Calculated properties

crystal & space group & case & functional & result \\
\hline
monoclinic Be8Zn2PoTe9 & Cm & point defect H(i) & the study of a defect (r2SCAN+rVV10, against HSE06's band edges) & defect formation energy for a midgap Fermi level, minimized over the allowed atomic chemical potentials 1.33 eV \\
tetragonal Mo3As5Te2 & I4/mmm & point defect H(i) & the study of a defect (r2SCAN+rVV10, against HSE06's band edges) & defect formation energy for a midgap Fermi level, minimized over the allowed atomic chemical potentials 1.39 eV \\
tetragonal TiGe2O6 & P42/mnm & point defect F(i) & the study of a defect (r2SCAN, against HSE06's band edges) & defect formation energy for a midgap Fermi level, minimized over the allowed atomic chemical potentials 4.07 eV; interstitial incorporation energy of fluorine from its elemental phase, with the Fermi level at the centre of the band gap 1.38 eV \\
Cd5In6Al4S20 & I-4 & Zn on In's site & the study of a defect (r2SCAN+rVV10, against HSE06's band edges, with one trapped carrier's self-interaction removed) & defect formation energy for a midgap Fermi level, minimized over the allowed atomic chemical potentials 0.57 eV \\
Ca2HfSiO6 & P21/c & interstitial Ag & the study of a defect (r2SCAN, against HSE06's band edges) & defect formation energy for a midgap Fermi level, minimized over the allowed atomic chemical potentials 7.01 eV; interstitial incorporation energy of silver from its elemental phase, with the Fermi level at the centre of the band gap 7.01 eV \\
LiYS2 & C2/m & P on S's site & the study of a defect (r2SCAN+rVV10, against HSE06's band edges) & defect formation energy for a midgap Fermi level, minimized over the allowed atomic chemical potentials 0.63 eV \\
Li2PbO2 & C2/c & F on O's site & the study of a defect (r2SCAN, against HSE06's band edges, with one trapped carrier's self-interaction removed) & defect formation energy for a midgap Fermi level, minimized over the allowed atomic chemical potentials 0.36 eV \\
tetragonal AlMg2CuTe4 & I-42m & point defect H(i) & the study of a defect (r2SCAN+rVV10, against HSE06's band edges) & defect formation energy for a midgap Fermi level, minimized over the allowed atomic chemical potentials 1.54 eV \\
monoclinic ZrPtBa3Se2S4 & P21/c & point defect K(Ba) & the study of a defect (r2SCAN, against HSE06's band edges, with one trapped carrier's self-interaction removed) & defect formation energy for a midgap Fermi level, minimized over the allowed atomic chemical potentials 0.08 eV \\
orthorhombic Zn2NH3Se2 & Pmn21 & point defect As(Se) & the study of a defect (r2SCAN+rVV10, against HSE06's band edges, with one trapped carrier's self-interaction removed) & defect formation energy for a midgap Fermi level, minimized over the allowed atomic chemical potentials 0.45 eV \\
orthorhombic Sc2SeS2 & Immm & point defect H(i) & the study of a defect (r2SCAN, against HSE06's band edges) & defect formation energy for a midgap Fermi level, minimized over the allowed atomic chemical potentials 1.05 eV \\
trigonal Cu2Ge3Te2I4 & P-3m1 & point defect H(i) & the study of a defect (r2SCAN+rVV10, against HSE06's band edges) & defect formation energy for a midgap Fermi level, minimized over the allowed atomic chemical potentials 1.40 eV \\
trigonal Cu2GeI4 & P-3m1 & point defect H(i) & the study of a defect (r2SCAN+rVV10, against HSE06's band edges) & defect formation energy for a midgap Fermi level, minimized over the allowed atomic chemical potentials 1.49 eV \\
monoclinic Ga2Cd2S5 & C2 & point defect P(S) & the study of a defect (r2SCAN, against HSE06's band edges) & defect formation energy for a midgap Fermi level, minimized over the allowed atomic chemical potentials 1.37 eV \\
monoclinic ZnCuLiSiS4 & Pc & point defect Ni(Cu) & the study of a defect (r2SCAN, against HSE06's band edges) & defect formation energy for a midgap Fermi level, minimized over the allowed atomic chemical potentials 0.64 eV \\
orthorhombic Cu2SiSe3 & Cmc21 & point defect H(i) & the study of a defect (r2SCAN+rVV10, against HSE06's band edges) & defect formation energy for a midgap Fermi level, minimized over the allowed atomic chemical potentials 1.27 eV; formation energy of interstitial H⁺ with the Fermi level at the valence band maximum 1.21 eV \\
tetragonal TaAuCuAgTe4 & P-42m & point defect H(i) & the study of a defect (r2SCAN+rVV10, against HSE06's band edges) & defect formation energy for a midgap Fermi level, minimized over the allowed atomic chemical potentials 1.43 eV \\
rhombohedral CdMgYKSeS3 & R3m & point defect P(S) & the study of a defect (r2SCAN+rVV10, against HSE06's band edges, with one trapped carrier's self-interaction removed) & defect formation energy for a midgap Fermi level, minimized over the allowed atomic chemical potentials 0.90 eV \\
tetragonal BeSi2CN2 & I-4m2 & substitutional vanadium impurity at the Be site & the study of a defect (r2SCAN, against HSE06's band edges) & defect formation energy for a midgap Fermi level, minimized over the allowed atomic chemical potentials 1.66 eV \\
monoclinic Cu6Mg6Sr6Ba3As4P8 & C2/m & point defect V(Cu) & the study of a defect (r2SCAN, against HSE06's band edges) & defect formation energy for a midgap Fermi level, minimized over the allowed atomic chemical potentials -0.17 eV \\
monoclinic Ga2Cu2TeS3 & C2 & point defect Zn(Cu) & the study of a defect (r2SCAN, against HSE06's band edges) & defect formation energy for a midgap Fermi level, minimized over the allowed atomic chemical potentials 0.45 eV \\
hexagonal HgBaO2 & P6322 & point defect K(Ba) & the study of a defect (r2SCAN+rVV10, against HSE06's band edges, with one trapped carrier's self-interaction removed) & defect formation energy for a midgap Fermi level, minimized over the allowed atomic chemical potentials 0.45 eV \\
orthorhombic CuLuBaSe3 & Cmcm & point defect H(i) & the study of a defect (r2SCAN, against HSE06's band edges) & defect formation energy for a midgap Fermi level, minimized over the allowed atomic chemical potentials 2.00 eV; formation energy of interstitial H⁺ with the Fermi level at the valence band maximum 1.11 eV \\
orthorhombic TaHf2GaO8 & Imm2 & point defect H(i) & the study of a defect (r2SCAN, against HSE06's band edges) & defect formation energy for a midgap Fermi level, minimized over the allowed atomic chemical potentials 0.20 eV \\
La3Bi5O8I4Cl4 & Cmm2 & Pb on Bi's site & the study of a defect (r2SCAN+rVV10, against HSE06's band edges, with one trapped carrier's self-interaction removed) & defect formation energy for a midgap Fermi level, minimized over the allowed atomic chemical potentials 0.26 eV \\
PtGe2O6 & Pbcn & interstitial Cu & the study of a defect (r2SCAN, against HSE06's band edges) & defect formation energy for a midgap Fermi level, minimized over the allowed atomic chemical potentials 4.25 eV; interstitial incorporation energy of copper from its elemental phase, with the Fermi level at the centre of the band gap 3.36 eV \\
rhombohedral KAsS2 & R-3 & point defect P(S) & the study of a defect (r2SCAN+rVV10, against HSE06's band edges, with one trapped carrier's self-interaction removed) & defect formation energy for a midgap Fermi level, minimized over the allowed atomic chemical potentials 1.91 eV \\
monoclinic Be2MgS3 & Cc & substitutional vanadium impurity at the Be site & the study of a defect (r2SCAN, against HSE06's band edges) & defect formation energy for a midgap Fermi level, minimized over the allowed atomic chemical potentials 1.26 eV \\
Hf3SiO8 & I-42m & interstitial Ag & the study of a defect (r2SCAN, against HSE06's band edges) & defect formation energy for a midgap Fermi level, minimized over the allowed atomic chemical potentials 5.65 eV; interstitial incorporation energy of silver from its elemental phase, with the Fermi level at the centre of the band gap 5.65 eV \\
monoclinic YTm2SiO5N & Cc & point defect Cu(i) & the study of a defect (r2SCAN, against HSE06's band edges) & defect formation energy for a midgap Fermi level, minimized over the allowed atomic chemical potentials 3.25 eV; interstitial incorporation energy of copper from its elemental phase, with the Fermi level at the centre of the band gap 3.25 eV \\
orthorhombic Zn4CdTe4S & Imm2 & point defect H(i) & the study of a defect (r2SCAN+rVV10, against HSE06's band edges) & defect formation energy for a midgap Fermi level, minimized over the allowed atomic chemical potentials 2.03 eV \\
thoreaulite (Ta2SnO6) & - & point defect Zr(Ta) & the study of a defect (r2SCAN, against HSE06's band edges, with one trapped carrier's self-interaction removed) & defect formation energy for a midgap Fermi level, minimized over the allowed atomic chemical potentials 0.32 eV \\